Simulation summary

At the PET-MAD-S 1.6 (machine-learned potential) level, trigonal Be2 Cd2 S1 Te3 (P3m1, No. 156) (remark: doubtful: the cell is unstable against strain in DFT) shows an elastic stiffness constant C11 of 16.71 GPa, an elastic stiffness constant C12 of 81.38 GPa, an elastic stiffness constant C13 of 31.84 GPa, an elastic stiffness constant C33 of 114.6 GPa and an elastic stiffness constant C44 of 13.82 GPa. At the HSE level, tetragonal Ga1 In1 Li2 Se4 (I-4, No. 82) (at p = 3 GPa) shows a theoretical band gap of 3.05 eV. According to r²SCAN, triclinic Ag2 Ca1 S3 Se1 Si1 (P1, No. 1) has a harmonic mean of the directional hole effective masses of 0.393 m0, a maximum zone-centre vibrational frequency of the computational cell of 511.2 cm-1 and a mixing enthalpy with respect to I222 CaAg2SiSe4 and I222 CaAg2SiS4 of 1.850 meV/atom. At the HSE level, tetragonal Ba1 N1 Nd1 (P4/nmm, No. 129) shows a net spin moment of 1.02 μ_B/atom. According to r2SCAN+D3(BJ)-ATM, trigonal Ca2 In2 S5 (P-3m1, No. 164) (+1.6% biaxial (0001) strain at constant perpendicular cell length) has a theoretical lowest direct band-gap energy E_dir of 1.010 eV. According to HISS, trigonal Ca2 F6 Sr1 (P-31m, No. 162) (biaxially strained by +0.8% in the (0001) plane) has a theoretical lowest direct band-gap energy E_dir of 9.898 eV, a strain energy per atom of 0.490 meV/atom and an average of the two in-plane principal stresses (tension taken as positive) of 0.581 GPa. According to r²SCAN, In2Ti2O7 (C2/m) (remark: doubtful) has an electron effective mass of 0.88 m0. At the r²SCAN level, triclinic In2 Mg2 Se6 Zn1 (P1, No. 1) shows an average volume per atom of 27.4 Å³ per atom.